We ran r2SCAN on vanadium on the Si site in beta-Si3N4 (charge -1, 2 unpaired electrons) and found that its nearest-neighbor V–N distance is 1.88 Å, its spring constant for stretching between vanadium and the closest nitrogen atom is 16.0 eV/Å², its d(V–N) for the 2nd–3rd nearest N atoms is 1.93 Å, its k_stretch(V–N) for the 2nd–3rd closest N atoms to V is 13.3 eV/Å², its distance between V and its 4th closest N neighbour is 1.95 Å and its V–N stretching force constant for the 4th nearest N atom is 11.5 eV/Å².